DFT results

When the reaction HfCp(NMe2)3 → Hf(C5H5)(NMe2)2* + NMe2* (HfCp(NMe2)3 = (cyclopentadienyl)tris(dimethylamido)hafnium) at a full inhibitor layer of butylamine (bound by BuNH2 → C4H10N* + ½ H2; 2.5 per nm²) on Ru (0001), bare (1.57 nm² of surface per supercell) is calculated with optB88-vdW//r²SCAN+rVV10 (remark: not checked against measurements; the inhibitors move aside, over an unknown barrier), the ΔE_rxn (separated reactants → adsorbed products) is 0.11 eV. When conversion of the ring species cyclo[C(CH2CH3)CH2CH2CH2CHCH]* to cyclo[C(CH2CH3)CH2CH2CHCHCH]* with release of H* onto Mo(111) is calculated with rev-vdW-DF2 (remark: not checked against measurements), the reaction energy E_rxn, non-interacting separate adsorbates is -0.48 eV. We ran optB88-vdW//r²SCAN+rVV10 on the reaction O-H* + Ru(acac)3 → O-Ru(acac)2* + Hacac (Ru(acac)3 = tris(acetylacetonato)ruthenium) at a full inhibitor layer of acetic acid (bound by AcOH + OH* → C2H3O2* + H2O; 3.4 per nm²) on a-SiO2 (4.1 OH/nm²) (1.45 nm² of surface per supercell) (remark: not checked against measurements; one patch of a glass that a learned potential made; the slab has a lower form) and found that its ΔE_rxn (separated reactants → adsorbed products) is 0.18 eV and its net reaction energy with reactants and products at infinite separation is 0.69 eV. When the reaction Rh(EtCp)(CO)2* + O* → Rh(cyclo[C(CHCH3)CHCHCHCH])(CO)2* + OH* on Rh(111) is calculated with RPBE//rev-vdW-DF2 (remark: this method puts whole depositions too far uphill; a ligand is bound by another atom than usual), the reaction energy E_rxn, non-interacting separate adsorbates is 0.37 eV. When the etch step (*Si)2SiBr2 + Br2(g) → (*Si)SiBr3 + *SiBr (Br2 breaking the Si-Si back bond; once the site has reacted with 1 Br2) on (2×1)-reconstructed Si(100) carrying one Br on every dimer atom (periodic surface cell, 1.18 nm² in area) is calculated with RPBE//r²SCAN+rVV10 (remark: not checked against measurements; includes the strain of a crowded layer; one ligand starts as a bridge to another atom; other bonds change too), the ΔE_rxn (separated reactants → product) is 1.03 eV.